First-principles data

Within HISS, Zn<sub>25</sub>Fe<sub>2</sub>Se<sub>27</sub> [I-4m2, #119] (middle dopant pair) is found to have a theoretical largest gap near E<sub>F</sub> of 2.820 eV, a theoretical HOMO-LUMO energy gap ΔE<sub>HL</sub> of 2.820 eV, a M<sub>tot</sub> per cell of 8 μ_B and a maximum spin magnetic moment on a single atom of 3.586 μ_B.
The (11-20) surface of Sc2SbS [R3m] (5.6 Å film) was studied in LDA (remark: doubtful: it includes the strain energy of another functional's geometry), where its specific surface energy equals 1.22 J/m².
A neutral Sr vacancy in Sr2Pd3Ge [R-3m] (24-atom cell) was studied in r²SCAN, where its average nearest-neighbor outward relaxation at the defect site equals -0.050 Å and its maximum host-atom displacement Δr<sub>max</sub> equals 0.677 Å.
Mg<sub>2</sub>InRu<sub>3</sub>Co<sub>6</sub>C<sub>3</sub> [C2/m, #12] was studied in PET-OMat-S (machine-learned potential), where its polycrystalline shear wave velocity equals 3.755 km/s and its θ<sub>D</sub>^el equals 544.7 K.
The (10-10) surface of Fe7GaAl4 [P-3m1] (10.5 Å film) was studied in mBEEF, where its magnetization M equals 1.35 μB per atom.
In the lab, WO3 (P21/c) shows a band gap of 2.6 eV (n-type). Within PBEsol, Si substituting for W (site 2 of 2) in monoclinic WO3 [P21/c] (1 in 8) (remark: doubtful) is found to have a theoretical largest gap near E<sub>F</sub> of 1.030 eV.
AlInSe2 [Cm] was studied in LDA, where its average volume per atom equals 26.3 Å³ per atom.
LaZn<sub>2</sub>GeC [Cmcm, #63] was studied in PET-OMAD-S (machine-learned potential), where its bulk modulus K equals 89 GPa.
Within r²SCAN, a (11-20)-oriented Y<sub>2</sub>SSeH<sub>2</sub> surface [P-3m1, #164] (7.5 Å thin film) is found to have a CBM depth below vacuum of 2.97 eV.
Within r²SCAN, neutral antisite Se on the Pb sublattice (next to 4 Se and 2 Te) in ordered PbSe<sub>0.75</sub>Te<sub>0.25</sub> [Cmmm, #65] (32-atom host supercell, chemical potentials taken from the elemental phases) is found to have a ΔE<sub>f</sub> of 2.17 eV.
The (11-20) surface of Be2Hf [P6/mmm] (3.8 Å film) was studied in r²SCAN, where its mean nearest-neighbour (NN) spacing equals 2.315 Å, its vertical distance between the film's topmost and bottommost nuclei equals 2.096 Å and its minimum interatomic distance equals 2.214 Å.
A Tl-for-Al substitution (next to 5 Al) in BaRhAl<sub>6</sub> [P4/mmm, #123] (1 out of 24) was studied in r²SCAN+SOC, where its substitutional energy equals -0.01 eV.